DFT results

wurtzite GaN (P63mc), interstitial Rh, charge +2, spin 1/2, about Cs symmetry, nucleus: Ga with 4 N at 1.94 Å, 4.19 Å from the atom with the most spin by r2SCAN on HSE06 geometries (remark: the isotropic part lacks core polarization; in a test radical the isotropic part was over 25% off the all-electron value) => isotropic hyperfine parameter a(⁶⁹Ga) 182 MHz, ⁶⁹Ga anisotropic hyperfine parameter b (A∥ = a + 2b) 13.6 MHz
amorphous In-Zn oxide (In:Zn = 5:1), 12 O atoms (those within 4 Å of the defect) at an O vacancy holding one H (charge +1; as H on metal; the missing O was bonded to 1 In and 2 Zn; nearest metals Zn at 1.8 Å, Zn at 1.9 Å, In at 2.0 Å, In at 3.2 Å and In at 3.7 Å) by DFT (r2SCAN) (remark: not checked against measurements; a learned potential made the glass; without the cell's charged background, about 0.2 eV higher per unit of positive charge) => initial-state ⟨E_B(defect) − E_B(no defect)⟩ for the O 1s level of the same atoms 0.07 eV
Ga3≡N• dangling bond near the Al2O3/GaN(0001) interface, 1.1 Å into the GaN from interface 2, the N face, (000-1), of GaN against Al2O3, total charge 0, reaction: N• + H2 → N-H + H by LC-ωPBE (remark: one path at one site in one model; not checked against measurements) => reaction energy at infinite separation of reactants and products -0.40 eV
α-AlF3(01-12), six-coordinated site, reaction Al(CF3COO)2* + F* + CF3COOH(g) → Al(CF3COO)3* + HF(g) at a top Al atom (originally bonded to 6 F), surface area of 1.92 nm² per cell by r2SCAN+rVV10 (remark: not checked against measurements; a state may be metastable) => ΔE_uptake of the ligand 0.81 eV
the reactant complex of the gas-phase ligand exchange Co(tmeda)Cl2 + Zn(C2H5)2 → Co(tmeda)(C2H5)Cl + Zn(C2H5)Cl, quartet; tmeda: tetramethylethylenediamine by ωB97X-D3(BJ) => entropy change from the isolated reactants at 298 K and 1 bar -191.0 J/(mol K), r(Cl–Zn) for the extra bond linking the two reactants 2.94 Å, Mayer bond order of the extra chlorine–zinc bond connecting the two reactant fragments 0.14, Hirshfeld group charge Q of the atoms originating from the first reactant 0.22 e, sum of atomic spin populations over the first reactant 2.98
hydroxylated α-Al2O3(0001) surface with 15.3 bridging OH groups per nm², band of the antisymmetric Al-O stretch of O bonded to two Al and Hf (mixed with the skeletal bend at Hf bonded to Cl and three O; 3 modes per cell) at the reacting site after the step O-H* + (O)2HfCl2* → (O)3HfCl* + HCl (earlier: HfCl4 binds at O-H and loses Cl as HCl, then the grafted group loses Cl as HCl to another O-H), in-plane cell area of 1.4 nm² by DFT (PBEsol) (remark: not checked against measurements; the product may have lower forms; less sure, as it couples to atoms that were held) => surface-normal component of the infrared intensity per cell 9.9 km/mol
the aqueous cleavage of the Si-O bond of Si(NH2)3-OSiH3 (a cluster model of silicon oxynitride) by HF2⁻ with NH4⁺, 3 further explicit waters, etchant at 1 mol/L, its parts already together, associative path by r2SCAN-D4/SMD//B3LYP-D4 (remark: this method missed its lab check) => Gibbs energy ΔG at 25 °C of the third intermediate (an adduct) referenced to infinitely separated reactants -51.4 kJ/mol, free energy of the fourth transition state (Si–O bond breaking with hydrogen transfer) with respect to the isolated reactants at 25 °C 5.3 kJ/mol, Gibbs free energy of the product complex relative to the separated reactants at 25 °C -40.3 kJ/mol
metal-ferroelectric-metal stack of (001)-oriented Pca2_1 Hf0.5Zr0.5O2 and Si-terminated CoSi2(001) at zero bias, 8 cation planes thick, ordered alloy, fluorite-type CoSi2 strained to fit the film, abrupt single-domain model, polarization counted from cubic fluorite, with 1/2 O removed for each outermost cation at its top interface, polarized toward the top interface, at the interface that the polarization points toward by r2SCAN+rVV10 (remark: not checked against measurements; the electrode is strained by up to 5.1%) => areal density of O(film)–Si(electrode) contacts 3.8 per nm², length of the shortest contact between oxygen in the film and silicon in the electrode 1.75 Å, avg. contact length, film O to electrode Si 1.75 Å, areal density of Hf(film)–Si(electrode) contacts 15.1 per nm², length of the shortest contact between hafnium in the film and silicon in the electrode 2.75 Å, avg. contact length, film Hf to electrode Si 2.88 Å
4H-SiC(0001) slab whose top Si atoms each carry one OH, ordered monolayer of the aminosilane C15H33NSi (O-H* + R-SiMe2(NMe2) → O-SiMe2R* + HNMe2, R = undec-10-enyl) by rev-vdW-DF2 (remark: this kind of calculation missed its lab check; on the hexagonally stacked one of this polytype's two terraces; at one density or more, the reference surface relaxed to a lower form) => grafting density σ with minimum energy per molecule (σ = 2.04, 2.44 or 3.05) 2.04 molecules/nm²
dissociation of adsorbed SiH4 into adsorbed SiH3 and H on F-precovered Rh(111) (11.9 F atoms per nm²), in-plane cell area 1.01 nm² by harmonic transition-state theory on rev-vdW-DF2 (remark: this method missed its lab check on clean surfaces' barriers) => log10 of the reactive uptake coefficient at 300 °C, excluding site blocking by the layer -0.9
HfZrO4 (P21), point defect Cd_Hf, alloy with ordered site occupancies by DFT (r2SCAN) => number of singly occupied orbitals in the 0 charge state 0.0, number of singly occupied orbitals in the -1 charge state 1, number of singly occupied orbitals in the -2 charge state 0.0, m_loc(Cd), q = -1, PAW-sphere projection 0.07 Bohr magnetons
Ge dangling bond (backed by two Ge and one Si) with added F near the interface of SiO2 on relaxed Si0.25Ge0.75(001), at a depth of 0.5 Å in the Si0.25Ge0.75 from interface 2 by hybrid DFT (HSE06) (remark: one site in one model; shallow levels aren't counted; a lower structure may be missing) => charge state stable throughout the band gap of Si0.25Ge0.75 0.00 e
AlP (F-43m) with 6.25% of the P atoms replaced by S (1.5×10²¹ cm⁻³), regularly spaced neutral dopants, constrained to the pristine r2SCAN cell, no SO coupling by HSE06 on r2SCAN geometries (remark: not checked against measurements) => number of free electrons per dopant atom 1, computed E_g (undoped host) 2.284 eV
amorphous In-Ga-O with In:Ga = 1:1, O atom (bonded to 1 In and 2 Ga; 2.62 Å from the defect) at an O vacancy (charge +2; the missing O was bonded to 1 In and 3 Ga; nearest metals Ga at 2.2 Å, Ga at 2.3 Å, Ga at 2.3 Å, In at 2.7 Å and Ga at 3.0 Å) by HSE06 on r2SCAN geometries (remark: such values missed their lab check; a learned potential made the glass) => NQCC C_Q for ¹⁷O 4.28 MHz
pristine (10-10)-oriented slab of wurtzite-phase ZnO, surface O atom (bonded to 2 Zn, and to W of the adsorbate; 0.3 Å above the adsorbate-free surface's top heavy atom) beside the adsorbed product of the step WF6 → WF5* + F*, adsorption density 0.75 nm⁻² by r2SCAN+rVV10 (remark: the product may have lower forms) => minimum bond distance r_min(O–Zn) 2.09 Å, maximum O–Zn bond length 2.10 Å, r(O_surf–W_ads) 1.81 Å
C (Fd-3m), B on C's site next to Mg on C's site, charge -1, C3v symmetry, local vibrational mode: the only one, 2-fold degenerate by DFT (r2SCAN) => ¹¹B→¹⁰B isotope shift of the harmonic frequency for the defect's B atom 24.1 cm⁻¹
cristobalite-like GeSe2 (I-42d), point defect Cu_Ge, atoms exchanged with reservoirs of the pure elements by rev-vdW-DF2 with HSE06 band edges (remark: not checked against measurements) => formation energy (E_F = E_g/2) 1.73 eV, favoured charge state with the Fermi energy at the middle of the band gap -1 e
wurtzite AlN doped with Zr (6.25% of cation sites), charge-compensated by cation vacancies (2.08% of cation sites), (0001) film with ε_xx = ε_yy = +1% in the film plane, one Al44Zr3N48 SQS supercell, all dipoles reversed together via the layered hexagonal structure by DFT (r2SCAN) (remark: not checked against measurements) => ferroelectric switching barrier 270.9 meV per formula unit, energy difference between the reversed and initial states at fixed dopant positions 0.1 meV per formula unit, ferroelectric polarization P_s along c, half of the total reversal 2P_s 120.6 μC/cm2
pristine β-Ga2O3(010), surface Ga atom (bonded to 3 O, and to O of the adsorbate; 0.1 Å above the adsorbate-free surface's top heavy atom) beside intact adsorbed hexafluoroacetylacetone (enol), adsorption density 0.73 nm⁻² by r2SCAN ΔSCF on r2SCAN+rVV10 geometries (remark: its lab check passed, but had no case like this; the surface is metastable, as it has a lower form; its calibration, in a metal, may not carry over; at best metastable, as a reacted form is lower; a bond of the surface opens) => Ga 2p3/2 core-level binding energy (CLBE, from the surface's pre-adsorption vacuum level, aligned to one measured peak) 1123.58 eV
initially bare (110)-oriented GaAs after a surface uptake of 8.9 × 10¹⁴ HBr/cm², surface area of 1.35 nm² per cell by r2SCAN+rVV10 (remark: a rebuilt layer, which a real surface needn't reach) => mean net atomic charge (Bader) before modification, surface As that gains 1 added H neighbors -0.69 e, avg. Bader partial charge, surface As carrying 1 added H, after modification -0.30 e, mean As–Ga back-bond length before modification, for back bonds that stay intact, surface As bonded to 1 of the added H 2.445 Å, average length of the unbroken As–Ga back bonds after surface modification, for surface As atoms with 1 added H attached 2.445 Å
fluorinated (001) surface of monoclinic HfO2 with a bridging F coverage of 7.6 nm⁻², surface Hf atom (bonded to 4 O and 2 F, and to F of the adsorbate; 0.8 Å below the adsorbate-free surface's top heavy atom) beside reacted NF3 (split into NO (with O from the slab, with no bond to the surface) and 3 × F (on Hf)), adsorption density 0.95 nm⁻² by PBEsol ΔSCF on r2SCAN+rVV10 geometries (remark: its lab check passed, but had no case like this; one of several forms of this termination; the surface is metastable, as it has a lower form; other products may be lower; less sure for a transition metal in a compound) => Hf 4f7/2 CLS relative to the substrate component 0.05 eV
amorphous oxide with a metal composition of In:Ga:Zn = 3:1:2, O atom (bonded to 3 In and 1 Zn; 3.29 Å from the defect) at interstitial H (charge -1; as H on metal; nearest metals Zn at 1.6 Å, Zn at 1.8 Å, Zn at 3.0 Å, Zn at 3.6 Å and Ga at 3.7 Å) by DFT (r2SCAN) (remark: not checked against measurements; a learned potential made the glass; usually not the lowest form at this charge; includes a lasting rearrangement of the glass; without the cell's charged background, about 0.2 eV higher per unit of positive charge; with the core hole its sign may differ) => initial-state oxygen 1s core-electron binding energy minus its mean value in the film without defects -0.29 eV, defect-induced initial-state shift in the O 1s binding energy of the same atom -0.09 eV
V_Ge near the interface of Si0.5Ge0.5 grown pseudomorphically on Si(001), 2.1 Å from interface 1 on the Si0.5Ge0.5 side, site with 4 Si neighbors by hybrid DFT (HSE06) (remark: one site in one model; a nearby site is lower; a lower state of another sort isn't counted; not converged with the cell's size; this method missed its lab check; includes rebonding) => mass-weighted distortion ΔQ (-1/-2) 8.5 amu^½ Å
InP, point defect As_In, spin magnetic moments of 1 and 0 μB in charge states +1 and 0, respectively by DD-r2SCAN (remark: such values missed their lab check) => reorganisation energy λ for q = +1, starting at the q = 0 equilibrium geometry 0.18 eV, electron–phonon coupling strength (Huang–Rhys factor) in charge state +1, from the geometry of charge state 0 7.8, effective vibrational quantum ħΩ at charge +1 along the generalized coordinate Q between charge states +1 and 0 22 meV, reorganisation energy λ for q = 0, starting at the q = +1 equilibrium geometry 0.19 eV, electron–phonon coupling strength (Huang–Rhys factor) in charge state 0, from the geometry of charge state +1 8.0, effective vibrational quantum ħΩ at charge 0 along the generalized coordinate Q between charge states +1 and 0 22 meV